Computed values

Compound  Space group  Case  Functional  Remark  Result
hexagonal ZrPtSi  P6₃mc  (10-10) facet, 3.6 Å thick film  DFT (PBEsol)  -  mean density of states in a window of roughly ±0.2 eV centred on EF 1.177 states/eV per atom
tetragonal Co₃PtAl₄  P4/mmm  Si replacing Al, 1 out of 16  DFT (PBEsol)  -  substitution energy 0.23 eV
W8Ru  I4/mmm  (100) surface, 9.4 Å film  DFT (r2SCAN)  -  work function Φ 4.16 eV
K2NiPbN6O12  Fm-3  neutral N vacancy, 44-atom cell  vdW-DF-cx  -  total magnetization of the cell 5 μ_B; largest single-site spin moment (m_max) 1.356 μ_B
GaAl2PSb2  P1  -  hybrid DFT (HSE06)  -  calculated widest band gap in the vicinity of the Fermi level 0.857 eV; calculated energy of the lowest unoccupied state relative to the highest occupied state 0.857 eV
Sc4Bi2O  I4/mmm  -  MACE-MPA-0 (machine-learned potential)  -  bulk elastic modulus 70 GPa
triclinic TaW₃S₅Se₃  P1  neutral vacant Se site (site 1 of 3), supercell of 24 atoms  r2SCAN+D3(BJ)-ATM  -  mean density of states in a window of roughly ±0.4 eV centred on EF 0.283 states/eV per atom
tetragonal HfMoO₄  I4₁/amd  Sb replacing Mo, 1 out of 4  SOGGA  doubtful: it includes the strain energy of another functional's geometry  substitution energy 1.25 eV